Formula & Symmetry & Case & Method & Remark & Result \\
\hline
non-crystalline In-Ga oxide of metal composition In:Ga = 1:2 & - & Ga atom (neighbours O at 1.86, 1.93, 2.05 and 2.11 Å; H at 1.56 Å; nearest metal Ga at 3.02 Å; 1.56 Å from the defect) at an O vacancy holding one H (charge -1; as H on metal; the missing O was bonded to 1 In and 2 Ga; nearest metals Ga at 1.6 Å, In at 1.7 Å, Ga at 2.1 Å, Ga at 3.2 Å and Ga at 3.8 Å) & r2SCAN ΔSCF & not checked against measurements; a learned potential made the glass; metals trap two of the electrons, and in HSE06 such forms are almost never as stable as charge +1; without the cell's charged background, about 0.2 eV higher per unit of positive charge & E$_{B}$(Ga 2p) − ⟨E$_{B}$(Ga 2p, defect-free film)⟩ -0.48 eV \\
Bi/W(211) (single adatom) & - & - & transition-state theory on PBEsol & the same calculation in r2SCAN+rVV10 missed its lab check on barriers & hopping rate per path in the easiest direction at 25 °C 2.7e+06 s⁻¹; hopping rate per path in the easiest direction at 100 °C 3.6e+07 s⁻¹; hopping rate per path in the easiest direction at 250 °C 6.8e+08 s⁻¹; hopping rate per path in the easiest direction at 400 °C 3.5e+09 s⁻¹ \\
Ru(0001), with a quarter layer of O in hcp hollows (2×2) & - & band of the symmetric C-H stretch of CH3 bonded to C (one mode per cell) at the reacting site after the step ZnEt2 → ZnEt* + Et*, 1.0 nm² cell & rev-vdW-DF2 & such values missed their lab check in r2SCAN+rVV10; the product may have lower forms & harmonic vibrational frequency 2910 cm^-1 \\
hydrogenated amorphous carbon (a-C:H) with 36% H (modelled as C96H54) & - & reaction C=C + HCl → C(Cl)-CH of one molecule with one C=C bond, at one 1.34 Å bond picked for a low transition state, with the attacked C bonded to 3 C, and the double bond's other C to 1 H and 2 C at angles of 110° and 126° to the bond & rev-vdW-DF2 on r2SCAN+rVV10 geometries & the same calculation in r2SCAN+rVV10 missed its lab check on reaction energies; the glass is a bond-switching model & ΔE$_{r}$ with respect to the isolated gas molecule and the empty glass host (exothermic if < 0) -0.57 eV \\
a-InGaZnO (In:Ga:Zn = 3:2:1) & - & Ga atom (with a share of the trapped electrons; neighbours O at 1.88, 1.91 and 1.93 Å; nearest metal In at 2.96 Å; 1.59 Å from the defect) at an O vacancy (charge 0; the missing O was bonded to 3 In and 1 Ga; nearest metals Ga at 1.6 Å, In at 2.0 Å, In at 2.6 Å, In at 2.6 Å and In at 3.6 Å) & r2SCAN ΔSCF & not checked against measurements; a learned potential made the glass & E$_{B}$(Ga 2p) − ⟨E$_{B}$(Ga 2p, defect-free film)⟩ -0.77 eV \\
adsorbed Rh(CH$_{2}$CHCH$_{2}$)(CO)$_{2}$ on RhAl(110) (mixed Al/Rh termination, Al precoverage 15.8 nm⁻²) & - & 1.01 nm² surface supercell & RPBE//rev-vdW-DF2 & the same calculation in rev-vdW-DF2 missed its lab check on clean surfaces; the surface itself rearranges; it binds differently on the clean surface & ΔE$_{ads}$ relative to the clean surface (positive = weaker adsorption) 0.99 eV \\
IrSi & Pnma & P trapped at a vacancy of Ir, P next to 5 Ir, one Si atom moved from its own site to a site of Ir, including the vacancy's formation, P taken from P2 gas, removed Ir referred to the pure element & r2SCAN+rVV10 on rescaled r2SCAN geometries & not checked against measurements & heat of solution without zero-point correction 0.84 eV; heat of solution with the ZPE correction calculated in r2SCAN 0.88 eV \\
substitutional Nb on the W site in amorphous Ni$_{55}$W$_{45}$ & - & site average & r²SCAN & this method missed its lab check; a learned potential made the glass; only 1 site gave a value; sites were chosen for an easy hop of the host's atom & vacancy-assisted diffusion activation energy measured from the W self-diffusion value (difference of migration barriers, less the binding to the vacancy) -0.44 eV \\
gas-phase protolysis Ni(Me-amd)2 + HCOOH → Ni(Me-amd)(HCOO) + HMe-amd & - & HMe-amd: N,N'-dimethylacetamidine, Me-amd: N,N'-dimethylacetamidinate & ωB97X-D3(BJ) & spin-contaminated & ΔS‡ (298 K, 1 bar, singlet path, vs. separated reactants) -177.3 J/(mol K); ΔE$_{ZPE}$ (singlet TS minus separated reactants) 3.2 kJ mol⁻¹ \\
(101) face of α-cristobalite (SiO$_{2}$) bearing 4.9 single silanols (≡Si–OH) per square nanometre & - & reaction O-H* + AsCl3 → O-AsCl2* + HCl (first ligand exchange), 1.63 nm² surface cell & r2SCAN+rVV10 & so low a frequency is only rough & lower limit on ν$_{i}$ of the TS imaginary mode 39 cm^-1 \\
non-crystalline Ga-Zn oxide of metal composition Ga:Zn = 1:1 & - & O atom (bonded to 2 Ga and 1 Zn; 2.57 Å from the defect) at an O vacancy with one H 4.0 Å away (charge -1; as H on metal; the missing O was bonded to 2 Ga and 2 Zn; the metals nearest to the vacant site are Ga at 1.3 Å, Zn at 1.8 Å, Zn at 2.1 Å, Zn at 3.2 Å and Zn at 3.4 Å) & LAK on r2SCAN geometries & such values missed their lab check; a learned potential made the glass; metals trap two of the electrons & C_Q (e²qQ/h) of ¹⁷O 4.13 MHz \\
CH4 adsorbed on InP(100)-(2×2), ending in P dimers with one H each & - & coverage 0.72 per nm², intact & rev-vdW-DF2//r2SCAN+rVV10 & not checked against measurements & energy of adsorption, negative when adsorption is favorable -0.17 eV \\
Cl/In$_{0.5}$Ga$_{0.5}$As(110) with 4.1 Cl atoms nm⁻² adsorbed on the originally clean surface & - & removal of one surface atom as InCl(g), surface unit cell of 1.46 nm² & HSE06//r2SCAN+rVV10 & not checked against measurements; a rebuilt layer, which a real surface needn't reach; an upper bound; the alloy is an ordered stand-in & E$_{removal}$ (easiest site found, any ligands from the surface) 2.37 eV \\
O vacancy with added 2 F near the interface of La-doped HfO2/SiO2 on Si(001) & - & depth 0.2 Å in the amorphous HfO$_{2}$, from interface 2 (the first interface between SiO$_{2}$ and HfO$_{2}$) & HSE06 & one site in one model & net spin moment, q = 0 0.00 Bohr magnetons \\
AlN(10$\bar{1}$0) with each surface Al terminated by one F and each surface N by one H & - & etch step *AlF + *N + HF(g) + H2O(g) → *AlF-F + *N-H + H2O(g), where F is shared with Al (HF splitting its H-F bond over AlF and N, with H2O as the proton's relay), 0.93 nm² supercell & transition-state theory on rev-vdW-DF2//r2SCAN+rVV10 & not checked against measurements; the products lie above the transition state & base-10 logarithm of the first-order rate constant in s⁻¹ for reaction of the adsorbed reactant at 25 °C -27.0; base-10 logarithm of the first-order rate constant in s⁻¹ for reaction of the adsorbed reactant at 250 °C -11.0; base-10 logarithm of the first-order rate constant in s⁻¹ for reaction of the adsorbed reactant at 600 °C -2.4 \\
rutile germanium oxide & #136 & vacancy–Sb complex (VGe–SbGe), charge -2, spin 1/2, about C1 symmetry, nucleus: Ge with 6 O at 1.74 to 1.96 Å, 1.91 Å from the atom with the most spin & HSE06 & - & C$_{Q}$(⁷³Ge) 37.2 MHz; asymmetry parameter η 0.25; local spin population from Voronoi analysis -0.007 electrons; local s-channel spin population (PAW-sphere projection) -0.004 electrons; PAW-sphere p spin population of the atom -0.008 electrons; d-orbital spin population in the atom's PAW sphere -0.001 electrons \\
H_i in a-In-Ga-Zn-O (In:Ga:Zn = 5:1:6) & - & - & r2SCAN + transition-state theory & a learned potential made the glass; the activation energy is too high, to judge by measurements & sample-to-sample spread (σ) of the diffusion activation energy E$_{a}$, q = +1, over 100–400 °C 0.14 eV \\
NbSi$_{2}$ (niobium disilicide) & #180 & isolated [2$\bar{1}$$\bar{1}$0] nanowire with a diameter of 1.08 nm, made, 30 atoms/cell, cell formula Nb$_{10}$Si$_{20}$ & RPBE on rescaled r2SCAN geometries & partly reconstructed from the ideal cut; functionals differ widely on its moments; its moments gain little, and may vanish with more k-points & N(E$_{F}$) 0.493 states/(eV atom) \\
cubic rocksalt (B1) GaN with beryllium and germanium substituting 4.17% and 4.17% of the cations, respectively & - & zero external stress, random alloy modelled by one Ga$_{44}$Be$_{2}$Ge$_{2}$N$_{48}$ SQS & r2SCAN+rVV10 & - & average Bader charge of Ga 1.76 e; average Bader charge of Ge 2.13 e; average Bader charge of Be 1.73 e; average Bader charge of N -1.78 e \\
wurtzite zinc(II) oxide & #186 & Zn-site Pd (PdZn), charge +1, spin 3/2, about C3v symmetry, nucleus: Pd with 4 O at 2.03 to 2.06 Å, part of the defect and with the most spin & PBEsol on HSE06 geometries & transition-metal guests' couplings missed their lab check; the orbital term is left out, and may be large & ¹⁰⁵Pd axial hyperfine constant b (with A∥ = a + 2b) 1.36 MHz \\
zinc-blende gallium(III) phosphide & #216 & Ga antisite on the P site (GaP), lowest-energy structure taken separately for each charge & HSE06 & the spin is unsure; not checked against measurements & algebraically smallest eigenvalue of P$_{ij}$, the elastic dipole tensor, in the 0 charge state (positive if the crystal expands) 2.6 eV; median of the three elastic dipole tensor eigenvalues for the defect with charge 0 (positive when the crystal tends to expand) 3.5 eV; largest eigenvalue of the defect force-dipole tensor at charge 0 (positive when the defect expands the lattice) 8.8 eV \\
HfZrO4 & Pc & interstitial N, net spin 0 μB at charge +1 and 1 μB at charge 0 & r²SCAN & one vibration describes it poorly; from an extrapolated curve; such barriers missed their lab check, and real ones can be far lower & height of the crossing point above the initial-state minimum in the configuration coordinate diagram, electron capture at q = +1 0.03 eV \\
a free-standing (110) film of 6 cation layers cut from rutile (P42/mnm) TiO2 & - & 2×1 cell, bare, doped with 2 Sc for Ti and 1 O vacancy per 38 Å² cell, dopants in the outermost cation layer & r2SCAN+rVV10 & not checked against measurements & average bond-vector distortion on doping, cation layer 1 counted from the dopant side 0.43 Å; average bond-vector distortion on doping, cation layer 2 counted from the dopant side 0.10 Å; average bond-vector distortion on doping, cation layer 3 counted from the dopant side 0.06 Å; average bond-vector distortion on doping, cation layer 4 counted from the dopant side 0.03 Å; average bond-vector distortion on doping, cation layer 5 counted from the dopant side 0.02 Å; average bond-vector distortion on doping, cation layer 6 counted from the dopant side 0.01 Å \\
rock salt Al0.67Sc0.33N with C on 2.08% of the anion sites and O on 2.08% of the anion sites & - & zero external stress, random alloy modelled by one Al$_{32}$Sc$_{16}$CN$_{46}$O SQS & GGA-PBEsol & the same calculation in HSE06 missed its lab check & computed E$_{g}$ (counting any defect levels) 1.18 eV \\
Zn-for-Si substitution near the interface of a-SiO$_{2}$ capping a-InGaZnO$_{4}$ (model 2) & - & d = 1.6 Å from interface 2 into a-SiO$_{2}$, local coordination 4 × O & r²SCAN & one site in one model; a metastable level in HSE06; includes a wider rearrangement of the stack; involves a charge at which the stack's own anions bond to each other; not converged with the cell's size; the same calculation in HSE06 missed its lab check & E(+1/0) − E$_{V}$, with E$_{V}$ of amorphous InGaZnO$_{4}$ 0.44 eV \\
near-interface Si dangling bond with three O back-bonds at SiO$_{2}$/Si(110) & - & 4.3 Å into the amorphous SiO2 from interface 2, total charge 0, reaction: Si• + NH3 → Si-NH2 + H & r2SCAN+rVV10 + transition-state theory with a kT/h prefactor & one path at one site in one model; the bonds that change differ from those named; not checked against measurements & log10 of the ZPE-corrected reverse rate constant in s⁻¹ at 125 °C 9.4; log10 of the ZPE-corrected reverse rate constant in s⁻¹ at 400 °C 11.1 \\
the aqueous oxidation of the Si-H bond of Si(SiH3)2F-H (a cluster model of silicon) by peracetic acid with HF & - & 3 further explicit waters, etchant at 1 mol/L, its parts already together, multistep oxidation & ωB97M-V/SMD//B3LYP-D4 & this method missed its lab check; in ωB97M-V/SMD it lies below a neighboring minimum, so is no barrier from that side & Gibbs free energy of the first transition state (Si-O bond formation and H transfer) relative to the separated reactants at 25 °C 32.9 kJ mol⁻¹ \\
a-InGaZnO (In:Ga:Zn = 2:1:2) & - & In atom (with a share of the trapped electrons; neighbours O at 2.11, 2.17, 2.22 and 2.31 Å; nearest metal In at 2.84 Å; 2.1 Å from the defect) at an O vacancy with one H 2.9 Å away (charge -1; as H on metal; the missing O was bonded to 2 Ga and 1 Zn; the metals nearest to the vacant site are In at 2.1 Å, In at 2.1 Å, Zn at 2.2 Å, Zn at 3.3 Å and Ga at 3.4 Å) & HSE06 on r2SCAN geometries & such values missed their lab check, which had only other elements; a learned potential made the glass; it may ionize in a larger cell; metals trap two of the electrons, and in HSE06 such forms are almost never as stable as charge +1; includes a lasting rearrangement of the glass; the sign means little, as η is near 1 & ¹¹⁵In NMR quadrupolar coupling parameter C_Q 93 MHz; electric field gradient asymmetry parameter 0.84 \\
a-In-Sb-O (In:Sb = 5:1) containing an H_i defect & - & - & DD-PBE0 & a learned potential made the glass; leaves out levels buried in the valence band & standard deviation among sites of the filled Kohn-Sham level of hydrogen, charge state -1 0.18 eV \\
3-layer stack of α-In2Se3-type In2S3 (fourfold side down) in AbBcA BaAcB AbBcA stacking & - & site letters run upward through the stack, cations lowercase and anions uppercase & LDA & not checked against measurements; rough, as the gap is nearly or fully closed & interlayer distance between the facing atomic planes of layers 1 and 2 from the bottom 2.791 Å; interlayer distance between the facing atomic planes of layers 2 and 3 from the bottom 2.789 Å \\
vapor-phase oxidative addition Rh(Me-amd)(CO) + CH$_{3}$CH$_{2}$I ⟶ Rh(Me-amd)(C$_{2}$H$_{5}$)I(CO) & - & Me-amd: N,N'-dimethylacetamidinate & transition-state theory with Eckart tunneling on r2SCAN-D4//ωB97X-D3(BJ) & the same calculation in ωB97M-V missed its lab check on rates; overstated, as the saddle lies below the reactants; may be far slower at low pressure; backside and radical paths weren't searched & log10 of the bimolecular rate constant in cm³/(molecule·s) at 100 °C (high-pressure limit) -9.6; log10 of the bimolecular rate constant in cm³/(molecule·s) at 200 °C (high-pressure limit) -9.7; log10 of the bimolecular rate constant in cm³/(molecule·s) at 300 °C (high-pressure limit) -10.4; log10 of the bimolecular rate constant in cm³/(molecule·s) at 400 °C (high-pressure limit) -11.1 \\
non-crystalline In-Zn oxide of metal composition In:Zn = 1:2 & - & O atom (neighbours Zn at 1.92 Å (which has 4 O), In at 2.03 Å (5 O), In at 2.08 Å (6 O)), pristine, quenched model 2, 1 eV broadening, energies calibrated against the measured ZnO peak & r2SCAN with a full core hole & such values missed their lab check; a learned potential made the glass & O K-edge onset energy (σ = 0.25 Mb) 531.34 eV; center of gravity of the O K-edge absorption from 528 to 548 eV 538.48 eV; X-ray absorption peak energy E$_{p}$ (O K edge, 1st of 2 peaks) 533.2 eV; energy position of oxygen K-edge XANES peak 2 of 2 536.5 eV \\